crystal  case  method  remark  result
amorphous Si3N4, surface groups: 4.3 NH2/nm² + 4.3 NH/nm²  reaction [C5HF6O2]* + HfCp(NMe2)3 → NMe2* + [C5HF6O2]Hf(C5H5)(NMe2)2 (HfCp(NMe2)3 = (cyclopentadienyl)tris(dimethylamido)hafnium) at a full inhibitor layer of hexafluoroacetylacetone (enol) (bound by Hhfac + NH2* → C5HO2F6* + NH3; 1.7 per nm²), 1.16 nm² cell  r2SCAN+rVV10  one patch of a glass that a learned potential made; the slab has a lower form  net Bader charge of the reacting Si atom at the TS 3.04 e; net Bader charge of the reacting O atom at the TS -1.34 e; net Bader charge of the reacting Hf atom at the TS 2.42 e; net Bader charge of the reacting N atom at the TS -1.19 e
amorphous SiO2 with 4.1 OH/nm²  reaction CH3O3S* + H2O → MeSO3H + OH* at a full inhibitor layer of methanesulfonic acid (bound by MeSO3H + OH* → CH3SO3* + H2O; 3.4 per nm²), 1.45 nm² cell  r2SCAN+rVV10  one patch of a glass that a learned potential made; the slab has a lower form  net Bader charge of the reacting Si atom at the TS 3.33 e; net Bader charge of the reacting H atom at the TS 0.66 e